Computed values

triclinic Se2S (P1), -2.4% biaxial strain in the (001) plane by r²SCAN+D3(BJ) (remark: doubtful) -> directional harmonic mean hole mass ⟨1/m_h*⟩⁻¹ 0.942 m₀
hexagonal tantalum mononitride (P63/mmc), at 1.5 GPa by SCAN -> DOS near E_F (about ±0.2 eV) 0.246 states/eV per atom, avg. Fermi velocity v_F 4.980 10⁵ m/s
monoclinic C14H18Cu2Cl4N2 (C2/m) by rVV10 -> volume per atom 10.7 A^3/atom
tetragonal Pt6NiBi (P4/mmm) by OFR2 -> enthalpy of formation -0.01 eV per atom
Ca3Ga3Si2SbO14 (P321), +1.5% biaxial strain in the (0001) plane by r2SCAN -> electron band mass 0.45 m₀
monoclinic TiWO4 (C2/m) by HSE06 -> computed band-gap energy 0.00 eV
monoclinic Cd3Zn3S2Se4 (Cm) by HSE06 -> volume per atom 24.8 A^3/atom
Mo3S4Se2 (Cm), at 2 GPa by r²SCAN+D3(BJ) -> computed band-gap energy 0.82 eV